First-principles data

We ran DFT-LDA on Sn3SeS5 (R3) (remark: doubtful: it includes the strain energy of another functional's geometry) and found that its enthalpy of mixing ΔH_mix from the P-3m1 end members SnS2 and SnSe2 is 2.847 meV per atom.